compound	case	method	remark	result
V_O defect in the vicinity of the interface between HfO2 and the Ga-terminated (001) surface of GaAs	4.4 Å into the amorphous HfO2 from interface 2, the lower cation-terminated (001) face of GaAs against HfO2, at a site bonded to 3 Hf	HSE06	one site in one model; one charge is only metastable; a lower structure may be missing; this method missed its lab check; includes rebonding	vertical CTL from q = +1 to q = +2 with respect to the GaAs VBM 0.24 eV; relaxation energy after the vertical transition from charge +1 to +2 1.34 eV; ΔQ (+2/+1) 7.4 amu^½ Å
As vacancy near the interface of pseudomorphic Al0.25Ga0.75As on GaAs(001)	distance from interface 1 into GaAs = 3.5 Å, 4 bonds to Ga	HSE06	one site in one model; a metastable level; this method missed its lab check; includes rebonding	vertical CTL from q = 0 to q = -1 with respect to the GaAs VBM 1.09 eV; relaxation energy after the vertical transition from charge 0 to -1 0.49 eV; vertical CTL from q = -1 to q = 0 with respect to the GaAs VBM 0.12 eV; relaxation energy after the vertical transition from charge -1 to 0 0.48 eV; ΔQ (0/-1) 13.9 amu^½ Å